Computed values

Within r2SCAN, WFePt6 in C2/m is found to have an occupation n_5d per W atom of 4.8, a mean energy of the filled tungsten 5d states measured from the Fermi level of -3.82 eV, an occupation n_3d per Fe atom of 6.4, a mean energy of the filled iron 3d states measured from the Fermi level of -4.01 eV, an occupation n_5d per Pt atom of 8.9 and a mean energy of the filled platinum 5d states measured from the Fermi level of -3.81 eV. C12H24HgI2O6 in C2/m was studied in r2SCAN+rVV10, where its occupation n_2p per O atom equals 4.4, its occupied O 2p band center relative to the valence band maximum equals -3.63 eV, its occupation n_5p per I atom equals 5.5 and its occupied I 5p band center relative to the valence band maximum equals -0.55 eV. Co₃VP₄O₁₆ in Pm was studied in r2SCAN+U, where its occupation n_2p per O atom equals 5.0 and its occupied O 2p band center relative to the valence band maximum equals -4.01 eV. Rb3Ac3NpSe8 in R-3m was studied in r2SCAN+rVV10, where its occupation n_4p per Rb atom equals 6.0, its occupied Rb 4p band center relative to the valence band maximum equals -10.23 eV, its occupation n_6d per Ac atom equals 1.7, its occupation n_5f per Ac atom equals 0.4, its occupied Ac 5f band center relative to the valence band maximum equals -2.14 eV and its occupation n_6d per Np atom equals 2.2. SnRuMg in Fdd2 was studied in r2SCAN, where its occupation n_4d per Ru atom equals 7.8, its mean energy of the filled ruthenium 4d states measured from the Fermi level equals -2.13 eV, its occupation n_5s per Sn atom equals 1.5, its mean energy of the filled tin 5s states measured from the Fermi level equals -8.24 eV, its occupation n_5p per Sn atom equals 3.0 and its mean energy of the filled tin 5p states measured from the Fermi level equals -3.74 eV. CuAgLi₂S₂ in Ibam was studied in r2SCAN, where its occupation n_4d per Ag atom equals 9.9, its occupied Ag 4d band center relative to the valence band maximum equals -3.51 eV, its occupation n_3d per Cu atom equals 9.7, its occupied Cu 3d band center relative to the valence band maximum equals -1.64 eV, its occupation n_3p per S atom equals 5.2 and its occupied S 3p band center relative to the valence band maximum equals -3.09 eV. Cu₃MgSi₂ in Immm was studied in r2SCAN, where its occupation n_3d per Cu atom equals 9.7, its mean energy of the filled copper 3d states measured from the Fermi level equals -3.70 eV, its occupation n_3p per Si atom equals 3.6 and its mean energy of the filled silicon 3p states measured from the Fermi level equals -3.78 eV. MgZrTi2C in P4/mmm was studied in r2SCAN, where its occupation n_4d per Zr atom equals 3.3, its mean energy of the filled zirconium 4d states measured from the Fermi level equals -1.83 eV, its occupation n_3d per Ti atom equals 2.9, its mean energy of the filled titanium 3d states measured from the Fermi level equals -1.54 eV, its occupation n_2p per C atom equals 3.5 and its mean energy of the filled carbon 2p states measured from the Fermi level equals -3.38 eV. Sc2Ta4Zn3C3 in C2/c was studied in r2SCAN, where its occupation n_2p per C atom equals 3.3 and its mean energy of the filled carbon 2p states measured from the Fermi level equals -4.23 eV. Within r2SCAN+U, Ce2Br2Cl3 in C2/m is found to have an occupation n_5d per Ce atom of 1.2, an occupied Ce 5d band center relative to the valence band maximum of -5.60 eV, an occupation n_4f per Ce atom of 1.4, an occupied Ce 4f band center relative to the valence band maximum of -0.77 eV, an occupation n_4p per Br atom of 5.4 and an occupied Br 4p band center relative to the valence band maximum of -4.79 eV. K3InF6 in P21/c was studied in r2SCAN, where its occupation n_3p per K atom equals 6.0, its occupied K 3p band center relative to the valence band maximum equals -9.21 eV, its occupation n_5s per In atom equals 0.4, its occupied In 5s band center relative to the valence band maximum equals -3.27 eV, its occupation n_5p per In atom equals 0.5 and its occupied In 5p band center relative to the valence band maximum equals -1.74 eV. Mg4Pt5Sb4 in R3m was studied in r2SCAN, where its occupation n_5d per Pt atom equals 9.3, its mean energy of the filled platinum 5d states measured from the Fermi level equals -3.63 eV, its occupation n_5s per Sb atom equals 1.7, its mean energy of the filled antimony 5s states measured from the Fermi level equals -9.96 eV, its occupation n_5p per Sb atom equals 3.8 and its mean energy of the filled antimony 5p states measured from the Fermi level equals -4.00 eV. NiNa₂H₅ in P4/mmm was studied in r2SCAN, where its occupation n_3d per Ni atom equals 8.8, its mean energy of the filled nickel 3d states measured from the Fermi level equals -3.52 eV, its occupation n_1s per H atom equals 1.4 and its mean energy of the filled hydrogen 1s states measured from the Fermi level equals -5.02 eV. ScCo2BC in Cmcm was studied in r2SCAN, where its occupation n_3d per Sc atom equals 1.9, its occupation n_3d per Co atom equals 7.8, its mean energy of the filled cobalt 3d states measured from the Fermi level equals -2.50 eV, its occupation n_2p per B atom equals 2.7, its mean energy of the filled boron 2p states measured from the Fermi level equals -3.77 eV and its occupation n_2p per C atom equals 3.3. Within r2SCAN, Au₃RhSr₆ in P2₁/c is found to have an occupation n_4d per Rh atom of 9.2, a mean energy of the filled rhodium 4d states measured from the Fermi level of -1.68 eV, an occupation n_5d per Au atom of 9.9 and a mean energy of the filled gold 5d states measured from the Fermi level of -4.59 eV. Within r2SCAN+rVV10, CeNa₅S₄ in Immm is found to have an occupation n_5d per Ce atom of 1.7, an occupation n_4f per Ce atom of 1.2, an occupied Ce 4f band center relative to the valence band maximum of -0.29 eV, an occupation n_3p per S atom of 5.1 and an occupied S 3p band center relative to the valence band maximum of -2.85 eV. Th₂TlK₃S₆ in C2/m was studied in r2SCAN+rVV10, where its occupation n_5f per Th atom equals 0.6, its occupied Th 5f band center relative to the valence band maximum equals -1.82 eV, its occupation n_3p per S atom equals 4.8 and its occupied S 3p band center relative to the valence band maximum equals -2.15 eV. NiRuGe in Cm was studied in r2SCAN, where its occupation n_4p per Ge atom equals 2.8 and its mean energy of the filled germanium 4p states measured from the Fermi level equals -4.57 eV. Within r2SCAN, Co₄MnGe₆ in I4̄2m is found to have an occupation n_3d per Mn atom of 5.4, a mean energy of the filled manganese 3d states measured from the Fermi level of -3.69 eV, an occupation n_3d per Co atom of 8.1, a mean energy of the filled cobalt 3d states measured from the Fermi level of -2.27 eV, an occupation n_4s per Ge atom of 1.5 and a mean energy of the filled germanium 4s states measured from the Fermi level of -9.16 eV. Within r2SCAN, Ce2Ru2Sn in Cmmm is found to have an occupation n_5d per Ce atom of 2.4, a mean energy of the filled cerium 5d states measured from the Fermi level of -2.48 eV, an occupation n_4f per Ce atom of 1.1, a mean energy of the filled cerium 4f states measured from the Fermi level of -1.18 eV, an occupation n_4d per Ru atom of 7.3 and a mean energy of the filled ruthenium 4d states measured from the Fermi level of -2.27 eV. Within r2SCAN+U, Ni₃Cr₂VP₆O₂₄ in R3 is found to have an occupation n_3p per P atom of 1.0, a mean energy of the filled phosphorus 3p states measured from the Fermi level of -5.67 eV, an occupation n_2p per O atom of 5.0 and a mean energy of the filled oxygen 2p states measured from the Fermi level of -3.58 eV. Within r2SCAN, InZn₃La₄ in R3̄m is found to have an occupation n_5s per In atom of 1.2, a mean energy of the filled indium 5s states measured from the Fermi level of -5.31 eV, an occupation n_5p per In atom of 2.2 and a mean energy of the filled indium 5p states measured from the Fermi level of -1.35 eV. NiNbGe₂ in P4/nmm was studied in r2SCAN, where its occupation n_4p per Ge atom equals 2.8 and its mean energy of the filled germanium 4p states measured from the Fermi level equals -3.95 eV. Within r2SCAN, Mn₃AsN in I4/mcm is found to have an occupation n_3d per Mn atom of 5.4, a mean energy of the filled manganese 3d states measured from the Fermi level of -3.56 eV, an occupation n_4s per As atom of 1.7, a mean energy of the filled arsenic 4s states measured from the Fermi level of -11.98 eV, an occupation n_4p per As atom of 4.3 and a mean energy of the filled arsenic 4p states measured from the Fermi level of -4.01 eV.